optB88-vdW run on Cs2TcBr6 [Fm-3m], (110) surface, 14.8 Å film finished: workfunction = 5.57 eV
HSE run on tetragonal Ni6SbTe2 [I4mm], (1 0 0) face, 5.6 Å thick layer (remark: doubtful: the cells may differ in a second way, such as a distortion that only some of them made, so their differences needn't come from the stated change) finished: workfunction = 4.72 eV
v2-sregTM run on rhombohedral intermetallic Ru2Pt3 [R-3m], (10-11) face, 9.4 Å thick layer finished: workfunction = 5.11 eV
r²SCAN run on orthorhombic barium magnesium aluminum silicide BaMgAl2Si [Imm2], (1 0 0) face, 9.0 Å thick layer finished: workfunction = 3.04 eV
GGA-PBEsol run on tetragonal Sr2MnO3Cl [P4/nmm], (1 0 0) face, 5.8 Å thick layer finished: workfunction = 3.07 eV
r²SCAN run on BaSn3 [P63/mmc], (0001) surface, 5.4 Å film finished: workfunction = 2.87 eV
HSE run on tetragonal intermetallic ScZrZn2 [P4/mmm], (1 1 0) face, 6.9 Å thick layer finished: workfunction = 3.90 eV
HSE06+D3(BJ) run on monoclinic Zr2SeTe3 [Pm], 2D sheet, 2 monolayers (remark: doubtful) finished: workfunction = 4.99 eV
HSE run on rhombohedral intermetallic Fe4Co3 [R-3m], (0001) face, 11.3 Å thick layer finished: workfunction = 3.85 eV
HSE06+D3(BJ) run on tetragonal manganese iron sulfide MnFeS2 [P-4m2], 2D sheet, 1 ML (remark: doubtful) finished: workfunction = 5.85 eV
r²SCAN run on tetragonal intermetallic SrMg2AuGa [I4mm], (1 0 0) face, 6.6 Å thick layer finished: workfunction = 3.28 eV
r²SCAN run on Sr6MgAg, (100) film, about 9 Å thick ({110} on the underlying tetragonal axes), with Cd for the outermost Mg finished: workfunction = 2.62 eV
r²SCAN run on hexagonal niobium chromium silicide NbCrSi [P-62m], (10-10) face, 11.4 Å thick layer (remark: doubtful) finished: workfunction = 4.25 eV
HSE run on Ag8In [I4/mmm], (001) surface, 6.2 Å film finished: workfunction = 4.12 eV
r²SCAN+SOC run on tetragonal intermetallic V2Pt [I4/mmm], (1 0 1) face, 12.9 Å thick layer finished: workfunction = 4.45 eV
optB88-vdW run on tetragonal intermetallic SrRh2Sn2 [P4/nmm], (1 0 0) face, 6.8 Å thick layer finished: workfunction = 3.80 eV
DFT-LDA run on rhombohedral cobalt selenide CoSe [R-3m], 2D sheet, 1 ML finished: workfunction = 4.67 eV
optPBE-vdW run on titanium zirconium tantalum selenide TiZrTaSe6, Sn at the Ti position in a sheet, 1/4 substitution finished: workfunction = 5.23 eV
HSEsol run on trigonal hafnium zirconium niobium sulfide HfZrNbS6 [P312], 2D sheet, 1 ML finished: workfunction = 5.45 eV
rVV10 run on MoReS3Se [Cm], sheet, 2 layers (remark: doubtful) finished: workfunction = 4.38 eV
mTASK run on cubic magnesium bismuth nitride Mg6Bi2N [Fm-3m], (1 1 1) face, 15.6 Å thick layer finished: workfunction = 2.66 eV
HSE run on intermetallic CaHgSn, (10-10) thin film, approximately 8 Å thick, with Ag on the outermost Hg sites (remark: doubtful) finished: workfunction = 4.40 eV
HSE run on trigonal intermetallic RhPd [P-3m1], (0001) face, 8.9 Å thick layer finished: workfunction = 5.18 eV
DFT-LDA run on Si2C [I41/amd], (110) surface, 4.6 Å film finished: workfunction = 5.26 eV
GGA-PBEsol run on HfTiSSe3, vanadium at the Ti position in a sheet, 1/6 substitution finished: workfunction = 5.47 eV
HSE run on Hf2AlSi2 [Immm], (100) surface, 9.6 Å film finished: workfunction = 4.42 eV
r²SCAN+rVV10 run on HfTiMo2N4 [C2/m], (010) surface, 5.8 Å film finished: workfunction = 3.08 eV
optB88-vdW run on orthorhombic Mn [Cmcm], (0 1 0) face, 13.7 Å thick layer finished: workfunction = 5.07 eV; vs measured: Mn (I-43m): work function 3.8 eV (photoelectric)
r²SCAN run on rhombohedral intermetallic In6Al7 [R-3m], (10-11) face, 9.5 Å thick layer finished: workfunction = 4.04 eV
r²SCAN run on IrSbP [P21/c], (001) surface, 8.6 Å film finished: workfunction = 4.77 eV
HSE run on orthorhombic intermetallic Zr3Pt3ZnAl2 [Amm2], (0 1 0) face, 12.2 Å thick layer finished: workfunction = 3.97 eV
r²SCAN+rVV10 run on rhombohedral lithium indium selenide LiInSe2 [R-3m], (10-10) face, 11.2 Å thick layer finished: workfunction = 5.53 eV